First-principles data

DFT-PBEsol run on Zr4CoIr3Sb4 (P-43m, no. 215) finished: E_f = -0.9 eV per atom
DFT-PBE run on PbCdSSe (Pmm2) finished: density = 6.524 g/cm^3, ⟨dNN⟩ = 2.743 Å, cell length a = 4.318 Å, b = 5.747 Å, lattice parameter c = 4.417 Å, average nearest-neighbor distance at the 2-coordinate Cd site = 2.567 Å
DFT-PBE run on Sc2MnRh5B2 (P4/mbm) finished: magnetization M = 0.0 Bohr magnetons per atom
DFT-PBEsol run on MgZnAl4O8 (F-43m), +1.5% biaxial strain in the (111) plane, other dimensions held finished: direction-averaged hole mass mh (harmonic mean) = 1.024 m_0, E_strain = 5.840 meV atom⁻¹, average of the two in-plane principal stresses (tension taken as positive) = 6.834 GPa
DFT-PBEsol run on hafnium zirconate (R-3m, no. 166), at a pressure of 4 GPa finished: cell length a = 3.554 Å, lattice parameter c = 17.42 Å, density = 8.726 g/cm^3, ⟨dNN⟩ = 2.172 Å, shortest O nearest-neighbour distance = 2.168 Å, longest O–neighbour distance in the first coordination sphere = 2.186 Å
DFT-PBE run on zinc blende SnGe finished: density = 5.296 g/cm^3, ⟨dNN⟩ = 2.691 Å, cell length a = 6.214 Å, average nearest-neighbor distance at the 4-coordinate Sn site = 2.691 Å
DFT-PBEsol run on CdZnO2 (P4/mmm, no. 123) (remark: doubtful) finished: D(E) averaged from about 0.2 eV below to about 0.2 eV above EF = 0.048 states/eV per atom
rigid-ion Morse (force field) run on ScAl3O6 (Cm), +0.5% biaxial strain in the (100) plane finished: E_strain = 0.112 meV atom⁻¹, average of the two in-plane principal stresses (tension taken as positive) = 0.358 GPa